r²SCAN gives Co3Ag2Al in C2/m a magnetic moment per atom of 0.89 μB/atom.